Calculated properties

r2SCAN+rVV10 gives the monoclinic P21/c phase of ZrO2 with 12.5% of its cations replaced by Si plane by plane in adjacent cation planes normal to a of the polar phase (Zr28Si4O64 supercell, cell shape and volume relaxed to zero stress) a mean Bader charge of Si of 3.30 e, a mean Bader charge of Zr of 2.68 e and a mean Bader charge of O of -1.38 e. r2SCAN+rVV10 gives antipolar o-HfO2 (Pbca) with Si substituted at 6.25% of the cation sites (Hf30Si2O64 SQS supercell, one configuration, matched to the polar phase's (111) plane at 0% biaxial strain, own lowest-energy orientation) a mean Bader charge of Si of 3.27 e, a mean Bader charge of Hf of 2.73 e and a mean Bader charge of O of -1.38 e.